Simulation summary

* Al₂Au₅Ca [Immm]: r2SCAN meta-GGA reflectance (450 nm) 71 %, reflectance (550 nm) 76 %, reflectance (633 nm) 75 %, reflectance (650 nm) 75 %
* MoNbTa₂ [P4/mmm]: r2SCAN meta-GGA reflectance (450 nm) 51 %, reflectance (550 nm) 50 %, reflectance (633 nm) 55 %, reflectance (650 nm) 56 %
* RhSrN [P4₂/mmc]: r2SCAN meta-GGA reflectance (450 nm) 44 %, reflectance (550 nm) 36 %, reflectance (633 nm) 51 %, reflectance (650 nm) 52 %
* In₉Pd₂Ba [P6/mmm]: r2SCAN meta-GGA reflectance (450 nm) 74 %, reflectance (550 nm) 74 %, reflectance (633 nm) 74 %, reflectance (650 nm) 75 %
* LaY2Mg3Ir2Pt [Amm2]: r2SCAN meta-GGA reflectance (450 nm) 56 %, reflectance (550 nm) 54 %, reflectance (633 nm) 58 %, reflectance (650 nm) 58 %
* CuPdTi [Pnma]: r2SCAN meta-GGA reflectance (450 nm) 48 %, reflectance (550 nm) 49 %, reflectance (633 nm) 49 %, reflectance (650 nm) 49 %
* Zn₂Ni₄Y₃ [C2/m]: r2SCAN meta-GGA reflectance (450 nm) 55 %, reflectance (550 nm) 56 %, reflectance (633 nm) 57 %, reflectance (650 nm) 57 %
* In₄NiCa [Pmma]: r2SCAN meta-GGA reflectance (450 nm) 65 %, reflectance (550 nm) 64 %, reflectance (633 nm) 69 %, reflectance (650 nm) 70 %
* Ca2PdZn5 [Cmcm]: r2SCAN meta-GGA reflectance (450 nm) 70 %, reflectance (550 nm) 73 %, reflectance (633 nm) 74 %, reflectance (650 nm) 75 %
* ScRhPt6 [P4/mmm]: r2SCAN meta-GGA reflectance (450 nm) 64 %, reflectance (550 nm) 65 %, reflectance (633 nm) 61 %, reflectance (650 nm) 61 %
* Ga₂Mg₃Y [Immm]: r2SCAN meta-GGA reflectance (450 nm) 61 %, reflectance (550 nm) 63 %, reflectance (633 nm) 61 %, reflectance (650 nm) 60 %
* Ni₃Te₂ [R32]: r2SCAN meta-GGA reflectance (450 nm) 50 %, reflectance (550 nm) 59 %, reflectance (633 nm) 59 %, reflectance (650 nm) 61 %